r²SCAN+rVV10 predicts that a shorted capacitor of wurtzite Al0.67Sc0.33N (0001) on Mo(110) and under Ru(0001) (8 cation planes thick, ordered alloy with zigzag chains of the rarer cation, bcc Mo and hcp Ru strained to fit the film, abrupt single-domain model, polarized away from the top interface, at the interface that the polarization points away from) (remark: not checked against measurements) has an areal density of N(film)–Ru(electrode) contacts of 14.5 per nm², a shortest N(film)–Ru(electrode) distance of 2.07 angstrom, a mean contact distance between the film's nitrogen and the electrode's ruthenium atoms of 2.22 angstrom, an areal density of Sc(film)–Ru(electrode) contacts of 14.5 per nm², a shortest Sc(film)–Ru(electrode) distance of 2.67 angstrom and a mean contact distance between the film's scandium and the electrode's ruthenium atoms of 3.20 angstrom.